Calculated properties

At the r2SCAN meta-GGA level, Ta substituting for Ca (site 2 of 3) in trigonal Ca₂MgAg₃ [P-3m1] (1/12 substitution) shows an a-axis length of 5.014 angstrom, a lattice constant c of 12.29 angstrom, a mean distance between the dopant and its 8 nearest neighbours of 2.792 angstrom and a relative change in volume per atom of -2.191 %. At the r2SCAN meta-GGA level, In substituting for Pt in monoclinic Ca₇CuPt₂O₁₂ [C2] (1/4 substitution) shows an a-axis length of 9.194 angstrom, a cell parameter along the b axis of 9.449 angstrom, a lattice constant c of 6.506 angstrom, a mean distance between the dopant and its 6 nearest neighbours of 2.164 angstrom and a relative change in volume per atom of 2.308 %. According to r2SCAN meta-GGA, trigonal Zr₃MoRh₂ [P-3m1] has an a-axis length of 4.659 angstrom and a lattice constant c of 11.37 angstrom. At the DFT (PBEsol) level, UIr2Ge2 [P4/nmm] (remark: not the ground state) shows an a-axis length of 4.141 angstrom, a lattice constant c of 10.06 angstrom, a density ρ of 14.78 g/cm³, an average nearest-neighbor distance of 2.563 angstrom and a shortest interatomic contact of 2.369 angstrom. Experiment gives it a = 4.156, c = 9.773 Å (HT modification, CaBe2Ge2 type). According to r2SCAN meta-GGA, Ca substituting for Pt (site 3 of 3) in tetragonal Pt₃Al [P4/mbm] (1/24 substitution) (remark: doubtful: a label or description may not fit the structure that was computed) has an a-axis length of 5.494 angstrom, a lattice constant c of 7.972 angstrom and a relative change in volume per atom of 1.988 %. At the r2SCAN meta-GGA level, Ge substituting for Sb in tetragonal Ga₂SbS₄ [I4/m] (1/4 substitution) shows an a-axis length of 7.378 angstrom, a lattice constant c of 6.080 angstrom, a mean distance between the dopant and its 4 nearest neighbours of 2.709 angstrom and a relative change in volume per atom of -0.638 %. According to r2SCAN meta-GGA, vanadium substituting for W in hR24-WB₃ [R-3m] (x_V = 25%) has an a-axis length of 5.178 angstrom, a lattice constant c of 9.284 angstrom, a mean distance between the dopant and its 12 nearest neighbours of 2.296 angstrom and a relative change in volume per atom of -1.720 %. According to r2SCAN meta-GGA, Ge substituting for Sn in tetragonal CdSn₂Te₃ [I4/mmm] (1/10 substitution) has an a-axis length of 4.427 angstrom, a lattice constant c of 18.67 angstrom, a mean distance between the dopant and its 6 nearest neighbours of 3.040 angstrom and a relative change in volume per atom of -1.189 %. According to r2SCAN meta-GGA, tetragonal Cs₂SnBr₄I₂ [I4/mmm] has an a-axis length of 8.083 angstrom and a lattice constant c of 11.05 angstrom. At the r2SCAN meta-GGA level, Cd substituting for Zn (site 1 of 4) in trigonal ZrTi₃Zn₈ [P3m1] (1/24 substitution) shows an a-axis length of 5.093 angstrom, a lattice constant c of 8.249 angstrom, a mean distance between the dopant and its 6 nearest neighbours of 2.610 angstrom and a relative change in volume per atom of 1.342 %. At the r2SCAN meta-GGA level, hexagonal Au₂Cu [P-62m] shows an a-axis length of 7.488 angstrom and a lattice constant c of 2.897 angstrom. At the r2SCAN meta-GGA level, P substituting for Te (next to 4 Cd) in trigonal Cd₃HgSeTe₃ [P3m1] (1/12 substitution) shows an a-axis length of 4.516 angstrom, a lattice constant c of 14.91 angstrom, a mean distance between the dopant and its 4 nearest neighbours of 2.507 angstrom and a relative change in volume per atom of -2.407 %. According to r2SCAN meta-GGA, Sn substituting for Ga (site 2 of 3) in orthorhombic Ga₅AlSb₆ [Pmm2] (1/10 substitution) has an a-axis length of 4.371 angstrom, a cell parameter along the b axis of 13.25 angstrom, a lattice constant c of 6.187 angstrom, a mean distance between the dopant and its 4 nearest neighbours of 2.846 angstrom and a relative change in volume per atom of 3.270 %. According to r2SCAN meta-GGA, Hf substituting for Ta (site 2 of 2) in monoclinic Ta₂WMoN₄ [P2/m] (1/8 substitution) has an a-axis length of 4.944 angstrom, a cell parameter along the b axis of 2.919 angstrom, a lattice constant c of 5.790 angstrom, a mean distance between the dopant and its 6 nearest neighbours of 2.225 angstrom and a relative change in volume per atom of 0.736 %. At the r2SCAN meta-GGA level, Fe substituting for Pd in Pt5Pd2Zn [Pbam] (1 in 8) shows an a-axis length of 5.495 angstrom, a cell parameter along the b axis of 11.01 angstrom, a lattice constant c of 3.936 angstrom, a mean distance between the dopant and its 12 nearest neighbours of 2.734 angstrom and a relative change in volume per atom of -0.391 %. According to r2SCAN meta-GGA, N substituting for Se (site 2 of 2) in trigonal Cd₃SSe₂ [P31m] (x_N = 8.33%) has an a-axis length of 7.329 angstrom, a lattice constant c of 6.939 angstrom, a mean distance between the dopant and its 4 nearest neighbours of 2.192 angstrom and a relative change in volume per atom of -3.231 %. At the r2SCAN meta-GGA level, Sn substituting for Si (site 4 of 4) in orthorhombic Ti₃Mo₂Si₃ [Amm2] (x_Sn = 16.7%) shows an a-axis length of 5.068 angstrom, a cell parameter along the b axis of 12.76 angstrom, a lattice constant c of 7.552 angstrom, a mean distance between the dopant and its 11 nearest neighbours of 2.814 angstrom and a relative change in volume per atom of 3.518 %. At the r2SCAN meta-GGA level, Be substituting for Zn in chalcopyrite ZnSnAs₂ (1/8 substitution) shows an a-axis length of 5.837 angstrom, a lattice constant c of 11.69 angstrom, a mean distance between the dopant and its 4 nearest neighbours of 2.318 angstrom and a relative change in volume per atom of -1.545 %. At the r2SCAN meta-GGA level, Ti substituting for In (site 1 of 2) in YScInN3 [C2] (1 in 6) shows an a-axis length of 5.709 angstrom, a cell parameter along the b axis of 9.960 angstrom, a lattice constant c of 5.685 angstrom, a mean distance between the dopant and its 6 nearest neighbours of 2.235 angstrom and a relative change in volume per atom of -1.425 %. According to r2SCAN+D3(BJ), N substituting for O (1-fold site) in AgCrO3F [C2/m] (16.7% N) has an a-axis length of 9.208 angstrom, a cell parameter along the b axis of 7.504 angstrom, a lattice constant c of 4.888 angstrom, an average distance from the dopant site to its nearest neighbor of 1.662 angstrom and a relative change in volume per atom of -0.373 %. According to r2SCAN meta-GGA, Pd2CuIn [P3m1] has an a-axis length of 2.937 angstrom, a lattice constant c of 8.504 angstrom, a density ρ of 10.22 g/cm³, an average nearest-neighbor distance of 2.666 angstrom and a shortest interatomic contact of 2.587 angstrom. At the r2SCAN meta-GGA level, I substituting for Se (site 3 of 3) in monoclinic La₆GeSe₅ [C2/m] (1/15 substitution) shows an a-axis length of 7.540 angstrom, a cell parameter along the b axis of 13.09 angstrom, a lattice constant c of 7.568 angstrom, a mean distance between the dopant and its 6 nearest neighbours of 3.254 angstrom and a relative change in volume per atom of 1.105 %. At the HSE06+D3 level, Bi3Sb3S2Te7 [P1] shows an a-axis length of 4.297 angstrom, a cell parameter along the b axis of 10.58 angstrom, a lattice constant c of 11.17 angstrom, a density ρ of 6.664 g/cm³, an average nearest-neighbor distance of 2.832 angstrom and an average interlayer distance d of 10.31 angstrom. According to r2SCAN meta-GGA, trigonal CsCaSbCl₆ [P312] has an a-axis length of 7.069 angstrom and a lattice constant c of 7.680 angstrom. According to r2SCAN meta-GGA, AuGeAs2 [I-42d] has an a-axis length of 5.844 angstrom and a lattice constant c of 11.11 angstrom. According to r2SCAN meta-GGA, cubic AgAuPdSn [F-43m] has an a-axis length of 6.572 angstrom, a density ρ of 12.40 g/cm³, an average nearest-neighbor distance of 2.846 angstrom and a shortest interatomic contact of 2.846 angstrom. According to r2SCAN meta-GGA, Cl substituting for Po in tetragonal Fr₅CuO₂Po [P4/mmm] (1/4 substitution) has an a-axis length of 6.127 angstrom, a lattice constant c of 9.682 angstrom, a mean distance between the dopant and its 12 nearest neighbours of 4.136 angstrom and a relative change in volume per atom of -1.119 %. At the r2SCAN+D3(BJ) level, Pb substituting for Sb in monoclinic SbSe₂ [C2/m] (1/12 substitution) shows an a-axis length of 11.28 angstrom, a cell parameter along the b axis of 4.022 angstrom, a lattice constant c of 7.929 angstrom, a mean distance between the dopant and its 5 nearest neighbours of 3.007 angstrom and a relative change in volume per atom of 0.048 %. At the r2SCAN meta-GGA level, rhombohedral CsZn₂BO₃Cl₂ [R32] shows an a-axis length of 4.992 angstrom and a lattice constant c of 28.93 angstrom. At the HSE06 hybrid DFT level, monoclinic HfMnO₄ [P2/c] (remark: not the ground state) shows an a-axis length of 4.724 angstrom, a cell parameter along the b axis of 5.241 angstrom, a lattice constant c of 4.999 angstrom, a density ρ of 8.049 g/cm³, an average nearest-neighbor distance of 1.894 angstrom and a β angle of the conventional unit cell of 97.42 °. According to r2SCAN meta-GGA, Si substituting for Rh in L12 VRh₃ (1/24 substitution) has an a-axis length of 3.770 angstrom, a mean distance between the dopant and its 12 nearest neighbours of 2.662 angstrom and a relative change in volume per atom of -0.281 %. At the r2SCAN meta-GGA level, As substituting for Sb (site 2 of 3) in orthorhombic Ba₂Rh₃PdSb₄ [C222] (1/12 substitution) shows an a-axis length of 6.661 angstrom, a cell parameter along the b axis of 6.698 angstrom, a lattice constant c of 10.43 angstrom, a mean distance between the dopant and its 4 nearest neighbours of 2.566 angstrom and a relative change in volume per atom of -1.069 %.